Calculated properties

Y2Zn5Sn (Cmcm) / r2SCAN meta-GGA / DOS at EF: 0.34 per eV per atom
Mn2La2O7 (#227) / r2SCAN+U / saturation magnetization: 0.51 T
Sn3Zr5O (#193) / r2SCAN meta-GGA / mean Bader effective charge QB of Zr: 1.25 e / mean Bader effective charge QB of Sn: -1.60 e / mean Bader effective charge QB of O: -1.46 e
Sn2GaAgBa (#119) / r2SCAN meta-GGA / absorptive part of the interband relative permittivity at 0.5 eV: 69 / absorptive part of the interband relative permittivity at 0.75 eV: 34 / absorptive part of the interband relative permittivity at 1 eV: 20 / absorptive part of the interband relative permittivity at 1.25 eV: 26 / absorptive part of the interband relative permittivity at 1.5 eV: 23 / absorptive part of the interband relative permittivity at 2 eV: 25
C6H4BrCu2N5 (Cc) / r2SCAN+rVV10 / average QTAIM atomic volume of Cu: 15.7 Å^3 / average QTAIM atomic volume of C: 9.5 Å^3 / average QTAIM atomic volume of N: 12.0 Å^3 / average QTAIM atomic volume of H: 5.6 Å^3 / average QTAIM atomic volume of Br: 30.3 Å^3
Cu2Ni2Sr3P4 (#164) / r2SCAN meta-GGA / principal EFG component Vzz at the Ni site: 4.35 ×10²¹ V/m² / Ni quadrupolar asymmetry parameter ηQ: 0.00 / magnitude of the Ni quadrupole coupling constant: 17.0 MHz / highest Ni NQR frequency: 8.52 MHz / principal EFG component Vzz at the Cu site: 11.5 ×10²¹ V/m² / Cu quadrupolar asymmetry parameter ηQ: 0.00
YZnGa2 (Cmcm) / r2SCAN meta-GGA / ΔHf: -0.52 eV/atom
AlCu4Ca2Si3 (#115) / r2SCAN meta-GGA / small-sphere absorption in water over the 400–700 nm range: 24 μm²/μm³ / small-sphere absorption in water over the 700–1350 nm range: 6.6 μm²/μm³